crystal	space group	case	functional	remark	result
amorphous mixed oxide of indium, gallium and zinc in the atomic proportions 3:1:2	-	O atom (bonded to 2 In and 1 Ga; to 2 In, 1 Ga and 1 Zn without the defect; 2.36 Å from the defect) at an O vacancy (charge 0; the missing O was bonded to 2 In and 1 Ga; nearest metals In at 1.7 Å, In at 1.9 Å, Ga at 2.3 Å, In at 3.3 Å and In at 3.7 Å)	DFT-r2SCAN	not checked against measurements; a learned potential made the glass; it may ionize in a larger cell; with the core hole its sign may differ	ΔE_B(O 1s, initial state) with respect to the pristine-film O average -0.27 eV; O 1s BE shift (initial state only, same atom, defective minus pristine) 0.18 eV
diamond cubic silicon	-	nearest-neighbor S_Si–C_i pair, charge +1, spin 1/2, about Cs symmetry, nucleus: C with 1 S at 1.74 Å and 2 Si at 1.89 Å, part of the defect and with the most spin	PBEsol on HSE06 geometries	another electronic state than HSE06's	isotropic HFCC for ¹³C 9.55 MHz; ¹³C anisotropic hyperfine parameter b (A∥ = a + 2b) 9.14 MHz; net unpaired spin inside the atomic Voronoi polyhedron 0.100 electrons
monoclinic hafnia	-	nearest-neighbor N_O–Ti_Hf pair, charge-state-specific ground-state geometry	DFT-HSE06	not checked against measurements	V_rel (q = -1, E_F = VBM) -3.0 Å^3; trace of the relaxation volume tensor for q = -1, E_F at the CBM -3.1 Å^3; sensitivity of the defect formation energy to biaxial tensile strain in the (001) plane, charge state -1, electron chemical potential at the VBM 61 meV/%; first derivative of the defect formation energy with respect to tensile strain, [100] uniaxial stress, q = -1, Fermi level pinned at the top of the valence band -15 meV/%
an intermediate of the gas-phase ligand exchange Al(CH3)2Cl + AlI3 → Al(CH3)2I + AlClI2	-	singlet, with both the old and the new bonds	ωB97M-V//ωB97X-D3(BJ)	not checked against measurements	ΔH_298 with respect to the isolated reactants -118.9 kJ/mol
a-Al2O3 (7.2 OH/nm²)	-	reaction [C5H7O2]* + Mo(cht)(CO)3 → [C5H7O2]Mo(cht)(CO)2* + CO (Mo(cht)(CO)3 = tricarbonyl(cycloheptatriene)molybdenum) at a full inhibitor layer of acetylacetone (enol) (bound by Hacac + OH* → C5H7O2* + H2O; 3.6 per nm²), supercell area of 1.11 nm²	optB88-vdW//r2SCAN+rVV10	not checked against measurements; one patch of a glass that a learned potential made; the slab has a lower form	ΔE_rxn (separated reactants → adsorbed products) 0.59 eV
monoclinic HZO (HfZrO4)	Pc	migration of the silver interstitial, an ordered alloy, path: the lowest for long-range travel along one line, charge +1	DFT-PBEsol	a rival form or path lies close; not checked against measurements	minimum eigenvalue of ΔP_ij = P_ij(saddle) − ⟨P_ij(ground state)⟩, averaged over orientations, P being the elastic dipole tensor (positive for expansion) -10.1 eV; ΔP_2 (ΔP_1 ≤ ΔP_2 ≤ ΔP_3), principal values of the saddle-point elastic dipole minus the orientation-averaged ground-state dipole, positive = expansive 3.0 eV; maximum eigenvalue of the elastic dipole difference P_saddle − ⟨P_gs⟩, with ⟨ ⟩ the average over orientations (positive = expansive) 18.2 eV
freestanding (010)-oriented monoclinic ZrO2 (P21/c) thin film with a thickness of 3 cation layers	-	without adsorbed species	r2SCAN+rVV10	not checked against measurements; it may have no barrier to the lower form; only metastable	cation layer 1–2 spacing (surface layer = 1, avg. of both sides) 2.620 Å
wurtzite GaN with Y on 16.7% of the cation sites	-	(0001) film at -3% biaxial strain, one quasi-random Ga40Y8N48 cell, lowest unconstrained path found for polarization reversal in 48 formula units	DFT-PBEsol	not checked against measurements	activation barrier for ferroelectric switching 93.1 meV per formula unit
diamond (carbon)	-	nearest-neighbor B_C–V_C pair, charge 0, spin 1/2, about Cs symmetry, nucleus: C with 4 C at 1.54 to 1.56 Å, 2.44 Å from the atom with the most spin, mean of 2 alike, the lower in isotropic coupling's size of 2 such	r2SCAN on HSE06 geometries	may be spin-contaminated; in a test radical the isotropic part was over 25% off the all-electron value	isotropic HFCC for ¹³C 26.8 MHz; ¹³C anisotropic hyperfine parameter b (A∥ = a + 2b) 3.98 MHz
nitrogen substituting for oxygen in amorphous indium gallium oxide with In:Ga = 2:1	-	original O-site coordination: 1 Ga + 3 In at 1.90, 2.14, 2.20 and 2.43 Å, respectively	HISS	a learned potential made the glass; not checked against measurements, and a related check on crystals missed; one site in one model	E_CBM - E(1+/1−) 1.05 eV; E(1+/1−) - E_VBM 2.34 eV
isolated neutral Tc–Hf atom pair	-	lowest state found, E(AB) − E(A) − E(B)	scalar-relativistic Hartree-Fock	not checked against measurements	E_int at R = 0.8 Å 605.0 eV; E_int at R = 0.9 Å 357.3 eV; E_int at R = 1 Å 213.5 eV
the aqueous equilibrium [In(H2O)6]³⁺ + C2H3N3 ⇌ [In(C2H3N3)(H2O)5]³⁺ + H2O	-	ligand, in any protonation state: 1,2,3-triazole	ωB97M-V/C-PCM//B3LYP-D4 with no outer waters	the same calculation in ωB97M-V/SMD missed its lab check	log10 of the stability constant at 25 °C 4.2